{"compound": "rocksalt CsF", "method": "DFT-LDA", "mean electron effective mass [electron masses]": 0.56}
{"compound": "PbO", "system": "sheet, -2.4% uniaxial strain in its plane, at right angles to a shortest lattice vector", "method": "r2SCAN meta-GGA", "mean electron effective mass [electron masses]": 0.39}
{"compound": "orthorhombic Hf₂SnGeO₈", "space_group": "Cmmm, No. 65", "method": "DFT (PBEsol)", "mean electron effective mass [electron masses]": 0.34}
{"compound": "rhombohedral InGaScAlO₆", "space_group": "R3, No. 146", "system": "+0.5% uniaxial strain along [0001]", "method": "DFT (PBEsol)", "mean electron effective mass [electron masses]": 0.35}
{"compound": "Sr2GeTiO6", "space_group": "P-3m1", "method": "r²SCAN+rVV10", "remark": "doubtful", "mean electron effective mass [electron masses]": 1.96}
{"compound": "H2ZnSiO4", "space_group": "Pm", "method": "DFT (PBEsol)", "mean electron effective mass [electron masses]": 0.36}
{"compound": "LiHTa2O6", "space_group": "R3", "method": "rSCAN", "mean electron effective mass [electron masses]": 1.52}
{"compound": "monoclinic ScGaAl₂N₄", "space_group": "Cm, No. 8", "method": "DFT-LDA", "mean electron effective mass [electron masses]": 0.31}
{"compound": "monoclinic BaSrIn₂As₂", "space_group": "Pm, No. 6", "method": "DFT (PBE)", "mean electron effective mass [electron masses]": 0.36}
{"compound": "monoclinic InSc₃O₆", "space_group": "Pm, No. 6", "method": "GLLB-SC", "mean electron effective mass [electron masses]": 0.57}
{"compound": "half-Heusler ScPdSb", "method": "DFT-LDA", "mean electron effective mass [electron masses]": 0.84}
{"compound": "Ga3AlAs4", "space_group": "Pmm2", "system": "-2% biaxial strain in the (100) plane", "method": "DFT (PBE)", "mean electron effective mass [electron masses]": 0.05}
{"compound": "Ba2LiAlO4", "space_group": "P4/mmm", "method": "DFT (PBEsol)", "mean electron effective mass [electron masses]": 0.41}
{"compound": "rocksalt LiCl", "system": "at 12 GPa", "method": "PW91", "mean electron effective mass [electron masses]": 0.28}
{"compound": "hexagonal La₃AgGeS₇", "space_group": "P6₃, No. 173", "system": "-2% biaxial strain in the (0001) plane", "method": "DFT (PBE)", "mean electron effective mass [electron masses]": 0.91}
{"compound": "monoclinic RbTlBi₂O₄", "space_group": "C2, No. 5", "method": "DFT (PBE)", "remark": "doubtful: the k-points may have missed a band edge, or a crossing of bands", "mean electron effective mass [electron masses]": 0.61}
{"compound": "rhombohedral LuPb₂TaO₆", "space_group": "R3, No. 146", "method": "DFT-LDA", "mean electron effective mass [electron masses]": 1.05}
{"compound": "tetragonal SnSi₄C₅", "space_group": "I4̄m2, No. 119", "system": "+3% biaxial strain in the (100) plane", "method": "DFT (PBEsol)", "mean electron effective mass [electron masses]": 0.30}
{"compound": "tetragonal La₂CrO₆", "space_group": "I4̄2m, No. 121", "system": "on the lattice of La2MoO6", "method": "PBEsol+U", "remark": "doubtful", "mean electron effective mass [electron masses]": 1.45}
{"compound": "spinel Y₂CdS₄", "space_group": "Fd3̄m, No. 227", "system": "+0.5% biaxial strain in the (001) plane", "method": "r²SCAN+D3(BJ)", "mean electron effective mass [electron masses]": 0.26}
{"compound": "hexagonal MgZnSe₂", "space_group": "P6₃mc, No. 186", "method": "GLLB-SC", "mean electron effective mass [electron masses]": 0.16}
{"compound": "rhombohedral MgZn₄O₅", "space_group": "R3̄m, No. 166", "method": "r²SCAN+D3(BJ)", "mean electron effective mass [electron masses]": 0.25}
{"compound": "monoclinic As₂Se₃", "space_group": "C2/m, No. 12", "experiment": "As2Se3 (phase not stated): electron mass = 0.36 m_e", "method": "r²SCAN+rVV10", "remark": "doubtful", "mean electron effective mass [electron masses]": 0.18}
{"compound": "LuBiAl2O6", "space_group": "P4/mmm", "method": "DFT (PBE)", "mean electron effective mass [electron masses]": 0.33}
{"compound": "monoclinic Ge₂SSe", "space_group": "P2₁/m, No. 11", "method": "GLLB-SC", "mean electron effective mass [electron masses]": 0.27}
{"compound": "α-Li₃AlH₆", "system": "+3% uniaxial strain along [0001]", "method": "DFT (PBEsol)", "mean electron effective mass [electron masses]": 0.60}
{"compound": "SnGeSi4O12", "space_group": "C2", "system": "+2% biaxial strain in the (001) plane", "method": "revPBE+D3", "mean electron effective mass [electron masses]": 0.70}
{"compound": "monoclinic InScN₂", "space_group": "Cm, No. 8", "method": "DFT (PBE)", "mean electron effective mass [electron masses]": 0.26}
{"compound": "orthorhombic AgCdVO₄", "space_group": "Pnma, No. 62", "system": "-3.6% uniaxial strain along [001]", "method": "LAK", "mean electron effective mass [electron masses]": 0.97}
{"compound": "Ag2PbGeTe4", "space_group": "Ama2", "system": "-2.4% biaxial strain in the (001) plane", "method": "AM05", "mean electron effective mass [electron masses]": 0.38}
{"compound": "rhombohedral CsBe₂BO₃F₂", "space_group": "R32, No. 155", "method": "r²SCAN+D3(BJ)", "mean electron effective mass [electron masses]": 0.50}
{"compound": "trigonal NaLiS₂", "space_group": "P3m1, No. 156", "system": "P3m1 order with 75% unlike pairs", "method": "DFT (PBE)", "mean electron effective mass [electron masses]": 0.43}